r2SCAN+rVV10 run on otherwise H-passivated Si(001)-2×1 surface, reaction SbH3(g) → SbH2* + H* (dissociative adsorption) at neighbouring atoms of two dimers in one row (bare Si and bare Si), A = 2.36 nm² per surface cell (remark: this method missed its lab check on barriers; no saddle was found) finished: activation barrier (from the start of the path) = 0.00 eV
r2SCAN+rVV10 run on Si₀.₅Ge₀.₅(100)(2×1) with one H per dimer atom, etch step (*Ge)(*GeH)(*Si)SiH + HCl(g) → (*Ge)(*GeH)(*Si)SiCl + H2(g) (HCl replacing H), bonded neighbors of one Si in the initial state: H (1.49 Å), Si (2.36 Å), Ge (2.40 Å), Ge (2.45 Å), lateral cell area 1.22 nm² (remark: this method missed its lab check on barriers; one random arrangement of the alloy) finished: activation barrier (from the adsorbed state) = 1.20 eV, transition-state energy (relative to the separated reactants) = 1.03 eV, reverse barrier (from the adsorbed products) = 1.92 eV, overall barrier (largest rise from any state to a later one, desorption included) = 1.20 eV
RPBE//r2SCAN+rVV10 run on 4H-SiC(0001), with one OH on each top Si atom, etch step (*C)3Si(OH) + HBr(g) → (*C)3SiBr + H2O(g) (HBr replacing OH), 0.98 nm² cell (remark: r2SCAN+rVV10 missed its lab check on barriers; a higher saddle may lie on the way; on the hexagonally stacked one of this polytype's two terraces; the saddle covers only a later part of the step; the saddle may be that of another motion) finished: activation barrier (from the adsorbed state) = 2.26 eV, transition-state energy (relative to the separated reactants) = 2.31 eV, overall barrier (largest rise from any state to a later one, desorption included) = 2.31 eV
ωB97M-V//r2SCAN+rVV10 run on silanol-terminated SiO₂(101) in the α-cristobalite structure, αOH = 4.9 OH/nm² (single silanols only), reaction O-AlEt2* + H2O + H2O → O-AlEt(OH)* + C2H6 + H2O (co-reactant's ligand exchange; following O-H* + AlEt3 → O-AlEt2* + C2H6; the grafted Al is bonded to one O and one OH of the surface), A = 1.63 nm² per surface cell (remark: r2SCAN+rVV10 missed its lab check on barriers) finished: activation barrier (from the adsorbed state) = 0.83 eV, transition-state energy (relative to the separated reactants) = -0.58 eV, reverse barrier (from the adsorbed products) = 2.46 eV, overall barrier (largest rise from any state to a later one, desorption included) = 1.18 eV
optB88-vdW//r2SCAN+rVV10 run on amorphous Si3N4 with 4.3 NH2 and 4.3 NH per nm², reaction N-H* + IMe → N* and (IMe·H)* (IMe = 1,3-dimethylimidazol-2-ylidene), 1.16 nm² cell (remark: r2SCAN+rVV10 missed its lab check on barriers; its edge-sharing tetrahedra may be unusually reactive; one patch of a glass that a learned potential made; the slab has a lower form) finished: activation barrier (from the adsorbed state) = 0.46 eV, transition-state energy (relative to the separated reactants) = -0.61 eV
ωB97M-V//r2SCAN+rVV10 run on amorphous HfO2 with 6.7 OH per nm², reaction C4H10O3P* + H* → BuPO3H2 at a full inhibitor layer of butylphosphonic acid (bound by BuPO3H2 + OH* → PC4H10O3* + H2O; 3.3 per nm²), 1.19 nm² cell (remark: r2SCAN+rVV10 missed its lab check on layers' densities and losses; an unconfirmed saddle; one patch of a glass that a learned potential made; other bonds change too) finished: activation barrier = 0.87 eV
rev-vdW-DF2//r2SCAN+rVV10 run on bare MgO(100), etch step CH2F2(g) → CH2F (on 1 Mg and 1 O) + F (on 1 Mg) (CH2F2 breaking its C-F bond), 1.41 nm² cell (remark: not checked against measurements) finished: activation barrier (from the adsorbed state) = 2.13 eV, transition-state energy (relative to the separated reactants) = 1.82 eV, reverse barrier = 2.31 eV, overall barrier (largest rise from any state to a later one) = 2.13 eV
RPBE//r2SCAN+rVV10 run on clean Ge(001)-2×1, strained by +1.5% in its plane, reaction AsH3(g) → AsH2* + H* (dissociative adsorption) at the two atoms of one dimer (bare Ge and bare Ge), 2.64 nm² cell (remark: r2SCAN+rVV10 missed its lab check on barriers) finished: activation barrier (from the adsorbed state) = 0.69 eV, transition-state energy (relative to the separated reactants) = 0.49 eV, reverse barrier = 1.52 eV
rev-vdW-DF2//r2SCAN+rVV10 run on OH-terminated β-Ga₂O₃(010) with 5.8 terminal OH/nm² plus 5.8 bridging OH/nm², reaction O-H* + TiCl4 → O-TiCl3* + HCl (first ligand exchange), A = 1.37 nm² per surface cell (remark: r2SCAN+rVV10 missed its lab check on barriers; other bonds change too) finished: activation barrier (from an intermediate) = 0.54 eV, transition-state energy (relative to the separated reactants) = -1.02 eV, reverse barrier (from an intermediate) = 0.67 eV, overall barrier (largest rise from any state to a later one, desorption included) = 0.96 eV
RPBE//r2SCAN+rVV10 run on OH-covered a-InGaZnO₄ with 6.9 OH nm⁻², reaction O-Zr(NMe2)3* + H2O → O-Zr(NMe2)2(OH)* + HNMe2 (co-reactant's ligand exchange; following O-H* + Zr(NMe2)4 → O-Zr(NMe2)3* + HNMe2; the grafted Zr is bonded to one O and one OH of the surface), A = 1.16 nm² per surface cell (remark: r2SCAN+rVV10 missed its lab check on barriers; a higher saddle may lie on the way; a lower path may exist; one patch of a glass that a learned potential made) finished: activation barrier (from the adsorbed state) = 0.79 eV, transition-state energy (relative to the separated reactants) = 0.11 eV, reverse barrier (from the adsorbed products) = 0.88 eV
r2SCAN+rVV10 run on Ir(111) with 1.0 Br/nm² on the terrace, etch step *IrBr2 + *Br → IrBr3(g) (the Ir is an adatom, and takes Br from the terrace), surface area of 1.02 nm² per cell (remark: not checked against measurements; a higher saddle may lie on the way) finished: activation barrier = 0.36 eV
r2SCAN+rVV10 run on bare TiN(100), reaction [C5H7O2]* + MoOF4 → F* + [C5H7O2]MoOF3* at a full inhibitor layer of acetylacetone (enol) (bound by Hacac → C5H7O2* + ½ H2; 3.4 per nm²), 1.78 nm² cell (remark: not checked against measurements; its electronic state is in doubt; the adsorbed precursor is ionized, so this holds only at about one per cell) finished: activation barrier (from the adsorbed state) = 1.46 eV
RPBE//r2SCAN+rVV10 run on H:Ge(001)-2×1 with one P atom paired with the first atom in its dimer, reaction H* + H* → H2(g) (recombinative desorption) at neighbouring atoms of two dimers in one row (Ge-H and Ge-H), no H on P, 2.56 nm² surface cell (remark: r2SCAN+rVV10 missed its lab check on barriers) finished: activation barrier = 1.39 eV, reverse barrier (from the adsorbed products) = 0.43 eV
optB88-vdW//r2SCAN+rVV10 run on clean tungsten (110) surface, reaction MoF6 → MoF5* + F* at a full inhibitor layer of acetic acid (bound by AcOH → C2H3O2* + ½ H2; 7.4 per nm²), A = 1.48 nm² per cell (remark: not checked against measurements; a higher saddle may lie on the way; the adsorbed precursor is ionized, so this holds only at about one per cell; the inhibitors move aside, over an unknown barrier) finished: activation barrier (from the adsorbed state) = 3.87 eV
HSE06-D3(BJ)//r2SCAN+rVV10 with a ωB97M-V cluster correction run on otherwise H-terminated diamond (111) surface, reaction H(g) + CH3* → CH2* + H2(g) (abstraction by a radical) at a surface C atom, co-adsorbed H on an adjacent C, slab supercell with 0.88 nm² surface area per side (remark: r2SCAN+rVV10 missed its lab check on barriers) finished: activation barrier (from the adsorbed state) = 0.51 eV, transition-state energy (relative to the separated reactants) = 0.51 eV, reverse barrier (from the adsorbed products) = 0.71 eV, overall barrier (largest rise from any state to a later one, desorption included) = 0.51 eV
HSE06-D3(BJ)//r2SCAN+rVV10 run on wz-CoO(0001) with 5.7 bridging OH nm⁻², as a model of the native oxide on cobalt, reaction RuCp2 → Ru(C5H5)* + C5H5* (RuCp2 = bis(cyclopentadienyl)ruthenium), A = 1.40 nm² per cell (remark: r2SCAN+rVV10 missed its lab check on barriers; a lower path may exist; the saddle covers only part of the step) finished: activation barrier (from the adsorbed state) = 2.45 eV, transition-state energy (relative to the separated reactants) = 1.68 eV
rev-vdW-DF2//r2SCAN+rVV10 run on RuAl(110) with 1.0 F per nm² on its terrace, etch step *AlF + *F → AlF2(g) (the Al is an adatom, and takes F from the terrace), 1.00 nm² cell (remark: not checked against measurements; its electronic state is in doubt; r2SCAN+rVV10's magnetism here may be an artefact) finished: activation barrier = 0.00 eV, reverse barrier (from the adsorbed products) = 0.46 eV
r2SCAN+rVV10 run on amorphous TiO₂ film surface with an areal OH density of 4.1/nm², reaction C4H9S* + H* → BuSH at a full inhibitor layer of butanethiol (bound by BuSH + OH* → C4H9S* + H2O; 2.7 per nm²), A = 1.46 nm² per cell (remark: this method missed its lab check on layers' densities and losses; a higher saddle may lie on the way; one patch of a glass that a learned potential made; the reference surface relaxed to a lower form) finished: activation barrier = 0.85 eV
HSE06-D3(BJ)//r2SCAN+rVV10 with a ωB97M-V cluster correction run on H-terminated Si(001)-(2×1), reaction H* + H* → H2(g) (recombinative desorption) at the two atoms of one dimer (Si-H and Sn-H), A = 2.36 nm² per surface cell (remark: r2SCAN+rVV10 missed its lab check on barriers; a higher saddle may lie on the way; the surface rearranged as it relaxed) finished: activation barrier = 2.08 eV, reverse barrier (from the adsorbed products) = 0.57 eV
rev-vdW-DF2//r2SCAN+rVV10 run on bare Si(001)-2×1 surface, reaction SiH3CH3(g) → SiH2CH3* + H* (dissociative adsorption; SiH2CH3 goes to the Sb atom and H to the Si atom) at the two atoms of one dimer (bare Si and bare Sb), A = 2.36 nm² per surface cell (remark: r2SCAN+rVV10 missed its lab check on barriers) finished: activation barrier (from the adsorbed state) = 0.70 eV, transition-state energy (relative to the separated reactants) = 0.26 eV, reverse barrier = 1.07 eV, overall barrier (largest rise from any state to a later one) = 0.70 eV
rev-vdW-DF2//r2SCAN+rVV10 run on clean molybdenum (110) surface, reaction SiMe3(NHSiMe3) → SiMe3* + NHSiMe3* (SiMe3(NHSiMe3) = hexamethyldisilazane), A = 1.12 nm² per cell (remark: r2SCAN+rVV10 missed its lab check on barriers; from a constrained structure, not a true saddle) finished: activation barrier (from the adsorbed state) = 0.07 eV, transition-state energy (relative to the separated reactants) = -0.79 eV
RPBE//r2SCAN+rVV10 run on NiAl(110) surface carrying 1.1 Br atoms per nm² on its terrace, etch step *Al + *Br → AlBr(g) (the Al is an adatom, and takes Br from the terrace), surface area of 0.92 nm² per cell (remark: not checked against measurements; a higher saddle may lie on the way) finished: activation barrier = 0.01 eV, reverse barrier (from the adsorbed products) = 1.31 eV, overall barrier (largest rise from any state to a later one, desorption included) = 1.97 eV
r2SCAN+rVV10 run on otherwise hydrogen-covered Si₀.₇₅Ge₀.₂₅(001)-(2×1) surface, epitaxially strained to the Si lattice parameter (−1.0%), reaction SiH2Cl2(g) → SiH2Cl* + Cl* (dissociative adsorption; SiH2Cl goes to the Ge atom and Cl to the Si atom) at the two atoms of one dimer (bare Si and bare Ge), A = 2.36 nm² per surface cell (remark: this method missed its lab check on barriers; a barrierless path may exist; one random arrangement of the alloy) finished: activation barrier (from the adsorbed state) = 0.13 eV, transition-state energy (relative to the separated reactants) = -0.28 eV, reverse barrier = 1.85 eV, overall barrier (largest rise from any state to a later one) = 0.13 eV
r2SCAN+rVV10 run on clean copper (111) surface, reaction SiH2I2 → SiHI2* + H*, A = 0.88 nm² per cell (remark: this method missed its lab check on barriers; the adsorbed molecule has a nearly broken bond) finished: activation barrier (from the adsorbed state) = 1.31 eV
RPBE//r2SCAN+rVV10 run on Ru(0001) with 4.0 Cl/nm² on the terrace, etch step *RuCl + *Cl → RuCl2(g) (the Ru is an adatom, and takes Cl from the terrace), surface area of 1.01 nm² per cell (remark: not checked against measurements; a higher saddle may lie on the way) finished: activation barrier = 0.47 eV
r2SCAN+rVV10 run on bare Rh(111), reaction InMe3 → InMe2* + Me* (dissociative adsorption), 0.99 nm² cell (remark: this method missed its lab check on barriers; no saddle was found; r2SCAN+rVV10's magnetism here may be an artefact) finished: activation barrier (from the start of the path) = 0.00 eV
r2SCAN+rVV10 run on amorphous SiOCN with 11% H (modelled as Si40O40N18C10H14), reaction Si-C + NH3 → Si-NH2 + H-C of one molecule with one Si-C bond, at the bond with the lowest transition state found (remark: barely checked against measurements; the glass is a bond-switching model; probably about 0.2 eV too low, to judge by coupled cluster on molecules; includes the molecule's move from another atom, where it may react more easily) finished: activation barrier (from the molecule's lowest state beside the bond) = 0.60 eV
rev-vdW-DF2//r2SCAN+rVV10 run on bare IrO2(110), etch step CH3F(g) → CH3 (on 1 O) + F (on 1 Ir) (CH3F breaking its C-F bond), 1.20 nm² cell (remark: not checked against measurements; a lower path may exist; a structure isn't fully relaxed) finished: activation barrier (from the adsorbed state) = 1.29 eV, transition-state energy (relative to the separated reactants) = 0.40 eV, reverse barrier = 2.57 eV
r2SCAN+rVV10 run on In₀.₅Ga₀.₅P (110) surface, otherwise clean, reaction CH3* + H* → CH4(g) (recombinative desorption) at two bonded surface atoms (Ga-CH3 and P-H), A = 1.36 nm² per surface cell (remark: this method missed its lab check on barriers; a higher saddle may lie on the way; one random arrangement of the alloy) finished: activation barrier = 1.75 eV, reverse barrier (from the adsorbed products) = 1.84 eV
PBE0-D3(BJ) on r2SCAN+rVV10 geometries run on hydrogenated amorphous silicon carbonitride (a-SiCN:H, 39 at.% H, Si₃₆N₂₂C₂₈H₅₄ cell), reaction Si-N + HCl → Si-Cl + H-N of one molecule with one Si-N bond, site-averaged over 3 representative bonds (remark: barely checked against measurements; the glass is a bond-switching model; probably about 0.2 eV too low, to judge by coupled cluster on molecules; many such bonds gave no path; at some sites a higher saddle may lie on the way; at some sites the molecule is no longer intact at the start) finished: activation barrier (from the molecule's lowest state beside the bond) = 1.05 eV
HSE06-D3(BJ)//r2SCAN+rVV10 run on H-terminated Ge(111), reaction Cl(g) + H* → HCl(g) (abstraction by a radical) at a surface Ge atom, A = 1.25 nm² per surface cell (remark: r2SCAN+rVV10 missed its lab check on barriers) finished: activation barrier (from the adsorbed state) = 0.45 eV, transition-state energy (relative to the separated reactants) = -0.95 eV, reverse barrier (from the adsorbed products) = 0.54 eV
HSE06-D3(BJ)//r2SCAN+rVV10 run on amorphous Al2O3 with 7.2 OH per nm², carrying the product of O-H* + Ru(PhEt)(Et-chd) → O-Ru(PhEt)(Et-chd·H)*, reaction Ru(PhEt)(Et-chd·H)* + H2 → RuH(PhEt)(Et-chd·H)* + H* (with that H on an atom that held the fragment), 1.11 nm² cell (remark: not checked against measurements; a lower path may exist; one patch of a glass that a learned potential made; the adsorbed and transition states count from slightly different forms of the surface; the reference surface relaxed to a lower form; the slab has a lower form; the surface rearranged as it relaxed) finished: activation barrier (from the adsorbed state) = 0.80 eV